Computed values

Compound, Symmetry, Case, Theory, Volume [Å³ per atom]
Mg3Hf2TiIr3Ga3, Imm2, (001) in-plane biaxial strain of +1.2%, vdW-DF2, 17
Cs2Rb3KAt6, Cm, -, HSE06 hybrid DFT, 57